r²SCAN gives Ni2SiO4 spinel (+1% biaxial strain in the (001) plane) (remark: doubtful) a conduction-band effective mass of 1.32 m_e.

DFT-LDA gives tetragonal UIrGa5 in P4/mmm a net magnetization of 0.00 μ_B/atom.

GGA-PBEsol predicts that tetragonal TaSbRh6 in P4/mmm (-2.4% uniaxial strain along [110]) has a DOS near EF (about ±0.2 eV) of 0.609 states/eV per atom, a strain energy per atom of 10.88 meV/atom and a tension-positive uniaxial stress of -10.31 GPa.

MACE-MPA-0 (machine-learned potential) predicts that tetragonal Ag6TaNbS8 in P-4m2 has a second-order elastic constant C44 of 7.19 GPa, a Poisson's ratio (Voigt–Reuss–Hill average) of 0.287, a longitudinal wave speed cL in a polycrystal of 2.880 km s⁻¹, a transverse wave speed cT in a polycrystalline solid of 1.575 km s⁻¹ and a Debye temperature derived from elastic moduli of 169.6 K.

HSE predicts that hexagonal CeBr3 in P63/m has a net magnetization of 0.25 μ_B/atom.

MVS predicts that rhombohedral Mg2RhAl3 in R-3m (at 20 GPa) has a DOS near EF (about ±0.2 eV) of 0.267 states/eV per atom.

HSEsol predicts that tetragonal Mo4IrRhNi2 in P4/mmm has a second-order elastic constant C33 of 477.9 GPa, a second-order elastic constant C44 of 171.8 GPa, a Poisson's ratio (Voigt–Reuss–Hill average) of 0.308, a longitudinal wave speed cL in a polycrystal of 6.335 km s⁻¹, a transverse wave speed cT in a polycrystalline solid of 3.339 km s⁻¹ and a Debye temperature derived from elastic moduli of 468.8 K.

r2SCAN+rVV10 predicts that trigonal TiPtS4 in P-3m1 has a heat of formation of -1.04 eV/atom.

HSE predicts that Ni2AgSn in Amm2 (remark: doubtful: it includes the strain energy of another functional's geometry) has a heat of formation of 0.01 eV/atom.

v2-sregTM predicts that tetragonal MnSn2 in I4/mcm has a DOS near EF (about ±0.2 eV) of 0.476 states/eV per atom, a spin polarization ratio near the Fermi energy of -29.63 % and a maximum spin magnetic moment on a single atom of 2.369 Bohr magnetons. When it is measured, the ordered moment is 2.3 μB (tetragonal, for Mn, neutron diffraction).

r²SCAN predicts that tetragonal NbAs in I41md (+2.25% shear strain between [001] and [110]) has a mean nearest-neighbor separation of 2.613 Å, a shortest Nb–neighbor distance in the first coordination shell of 2.613 Å and a maximum first-shell Nb–neighbour separation r_max of 2.639 Å.

r²SCAN gives tetragonal BaCa2AlO4F in I4/mcm a hole eff. mass (directional harmonic avg.) of 2.043 m_e.

r2SCAN+D3(BJ) gives C11H6ClO3P in P-1 a theoretical minimum direct energy gap of 2.733 eV.

vdW-DF gives ZnBi2S4 in P-3m1 (remark: doubtful: it includes the strain energy of another functional's geometry) a heat of formation of -0.44 eV/atom.

vdW-DF2 predicts that orthorhombic Y2Ni2Zn in Immm (+0.75% shear strain between [100] and [010]) has a DOS near EF (about ±0.2 eV) of 0.708 states/eV per atom.

HSE06+D3(BJ) predicts that triclinic C6H4ClN3 in P-1 (at 1 GPa) has a theoretical minimum direct energy gap of 3.694 eV.